First-principles data

At the r2SCAN+SOC level, strontium substituting for yttrium in yttrium tetraboride (YB4) (space group P4/mbm) (substituted fraction x = 1/8) shows a density of states within about 0.4 eV of the Fermi level of 0.118 states/eV per atom.
According to SOGGA, a neutral scandium vacancy (next to 2 C and 1 O) in Sc8C3O (space group R-3m) (48-atom host supercell, chemical potentials taken from the elemental phases) (remark: doubtful: it includes the strain energy of another functional's geometry) has a defect formation energy of 3.55 eV.
At the r2SCAN+rVV10 level, antimony substituting for selenium (site 2 of 3) in HgCd5SSe5 (space group R3) (substituted fraction x = 1/20) shows a net spin moment of the cell of 1 μB and a largest spin moment on one atom of 0.306 μB.
At the DFT-PBEsol level, Cu3Au-type Ir3Ti shows a density of states within about 0.4 eV of the Fermi level of 0.723 states/eV per atom.
According to hybrid DFT (HSE06), the (001) surface of TiNb2Ge6 (space group C222) (6.8 Å film) (remark: doubtful: it includes the strain energy of another functional's geometry) has a surface energy of 2.10 J/m2.
At the PET-OMat-S (machine-learned potential) level, cadmium substituting for zinc (site 1 of 3) in Zn5Pd4Rh (space group P4/mmm) (substituted fraction x = 1/20) shows a substitution energy of 0.61 eV.
According to LC-ωPBE, Cd substituting for Zr in orthorhombic CaZrO3 (space group Pnma) (1 in 8) has a calculated gap between filled and empty levels of 5.319 eV, a net spin moment of the cell of 2 μB and a largest spin moment on one atom of 0.377 μB.
At the hybrid DFT (HSE06) level, aluminum substituting for gallium in GaRbFr2F6 (space group Fm-3m) (substituted fraction x = 1/4) shows a substitution energy of -3.56 eV.
According to DFT (LDA), TaNbSi3C5 (space group P3m1) has a density of states within about 0.4 eV of the Fermi level of 0.275 states/eV per atom.
At the EAM (force field) level, a (1 0 0) slab of Cu5Ni4Co (space group C2/m) (18.6 Å thick film) shows a surface energy of 1.86 J/m2.
According to AM05, Te substituting for S in CdHg2S2Se (space group Cmc21) (1 in 12) has a calculated gap between filled and empty levels of 0.000 eV.
According to DD-PBE0, tellurium substituting for iodine in Mn2CaI6 (space group P-31m) (substituted fraction x = 1/18) has a calculated widest gap near the Fermi level of 1.931 eV, a net spin moment of the cell of 29 μB and a largest spin moment on one atom of 4.529 μB.
At the SevenNet-0 (machine-learned potential) level, RuCo5TiTa (space group Pmm2) (remark: doubtful: the cell and its end members may not have kept one structure) shows an energy of mixing from TaTiCo6 and TaTiRu6 in the Pmm2 structure of 1.548 meV/atom.
According to DFT-PBEsol, a film, in (0001) orientation, of Cu3YMg3 (~9 Å thick, indexed on the ordered crystal's axes, outermost Mg replaced by Zn) has a work function of 3.92 eV.
According to hybrid DFT (HSE06), yttrium substituting for uranium in C15 Ir2U (substituted fraction x = 1/8) (remark: doubtful: it includes the strain energy of another functional's geometry) has a substitution energy of -0.41 eV.
At the optB88-vdW level, a (1 0 1) slab of Ru4NbHf5 (space group P4/mmm) (12.6 Å thick film) (remark: doubtful: it includes the strain energy of another functional's geometry) shows a surface energy of 2.80 J/m2.